Pb<sub>2</sub>SiO<sub>4</sub> [No. 139] | r²SCAN (remark: without LO-TO splitting) | highest phonon wavenumber at q = 0 (without LO–TO splitting) 691 cm-1
ordered Sn<sub>0.25</sub>Si<sub>0.75</sub> [No. 115], at 0.5 GPa | GGA-PBEsol (remark: doubtful: the gap is so narrow that the bands may be crossed or inverted) | calculated minimum direct energy gap 0.395 eV
MgSnO3 [Cmcm] | r²SCAN+D3(BJ) | heat of formation -2.23 eV atom⁻¹
TiP<sub>2</sub>O<sub>6</sub>F<sub>2</sub> [No. 147] | rVV10 | modulus of rigidity (Hill average) 25.64 GPa | Hill-averaged Young's modulus 59.73 GPa | elastic stiffness constant C<sub>11</sub> 101.7 GPa | elastic stiffness constant C<sub>12</sub> -10.94 GPa | elastic stiffness constant C<sub>13</sub> 21.81 GPa
Ag2CdSiSeTe3 [Cm], -3.6% biaxial strain in the (100) plane, other dimensions held | TASK | calculated minimum direct energy gap 1.481 eV
TlIn<sub>3</sub>H<sub>4</sub>Te<sub>4</sub> [No. 1] | r²SCAN+D3(BJ) (remark: doubtful: the result may have an error that comes from the set-up or the analysis) | lowest ω<sub>opt</sub>(Γ) (< 0 if imaginary) -91.30 cm-1
Zr<sub>2</sub>TaRu<sub>6</sub>In<sub>3</sub> [No. 65] | GGA-PBEsol | electronic DOS in a window of about ±0.4 eV centered on the Fermi energy 0.544 states/eV per atom
CsCu4P3 [R-3m] | optB86b-vdW | average volume per atom 18.5 Å³ per atom
tetragonal PbTiO<sub>3</sub> | GGA-PBEsol (remark: doubtful: two programs disagree under PBEsol) | isotropically averaged linear thermal expansion coefficient (TEC) at 300 K 0.835 ×10⁻⁶ K⁻¹; vs measured: linear thermal expansion coefficient = -3.5 10⁻⁶/K (298 K)
ScPd<sub>2</sub>Mg<sub>2</sub> [No. 164], on the lattice of ScPd2In2 | GGA-PBEsol | phonon contribution to the basal-plane electrical resistivity at 300 K 14.28 μΩ-cm | c-axis ρ<sub>e</sub>-ph at 300 K 14.50 μΩ-cm | electron-phonon coupling strength λ 0.313 | average distance an electron travels between collisions at 300 K 9.162 nm
YCu4Zn2 [I4/mmm], +2.25% biaxial strain in the (001) plane | HSE | electronic DOS in a window of about ±0.2 eV centered on the Fermi energy 0.397 states/eV per atom | elastic strain energy 9.393 meV atom⁻¹ | direction-averaged in-plane stress σ<sub>ip</sub> (positive for tension) 4.121 GPa
CsTcF<sub>6</sub> [No. 225] | SevenNet-0 (machine-learned potential) | heat of formation -2.35 eV atom⁻¹